crystal & case & theory & remark & Rh 3d5/2 BE (vs. E$_{F}$, one-point calibration to experiment) [eV] & Rh 3d5/2 binding energy shift relative to the substrate peak [eV] & Rh 3d5/2 CLS in the initial-state approximation, relative to the substrate peak [eV] & relaxation contribution to the Rh 3d5/2 chemical shift with respect to the substrate peak [eV] \\
\hline
clean Rh(111) & surface Rh atom (bonded to 9 Rh, and to C of the adsorbate; 0.2 Å above the adsorbate-free surface's top heavy atom) beside reacted Cr(CO)6 (split into C4CrO4 (on Rh) and 2 × CO (on Rh)), 1.01 nm⁻² coverage & r²SCAN ΔSCF on r²SCAN+rVV10 geometries & its lab check passed, but had no case like this; other products may be lower & 307.69 & 0.47 & 0.07 & 0.40 \\